{"formula": "ordered Cd0.75Zn0.25Se0.5Te0.5", "sg": "P3m1", "case": "neutral antisite cadmium on the selenium sublattice (Cd_{Se}) (next to 3 Cd and 1 Zn), 32-atom cell, from the pure elements", "xc": "DFT (r2SCAN)", "remark": "doubtful", "formation energy E_f [eV]": 3.84}
{"formula": "ordered InAs0.6Sb0.4(100) slab", "sg": "Imm2", "case": "6.8 Å film", "xc": "DFT (LDA)", "remark": "doubtful: it includes the strain energy of another functional's geometry", "surface energy [J/m²]": 0.61}
{"formula": "rock salt cadmium(II) sulfide", "sg": "Fm-3m", "case": "neutral sulfur vacancy (V_{S}), 32-atom cell, S-rich", "xc": "DFT (PBEsol)", "formation energy E_f [eV]": 2.20}
{"formula": "MnW3", "sg": "R-3m", "xc": "MACE-MPA-0 (machine-learned potential)", "C44 [GPa]": 126.9, "polycrystalline Poisson's ratio ν (Hill average)": 0.305, "longitudinal sound speed in the polycrystalline material [km s⁻¹]": 5.178, "transverse elastic wave velocity in the polycrystal [km s⁻¹]": 2.744, "θD from the mean sound velocity [K]": 368.4}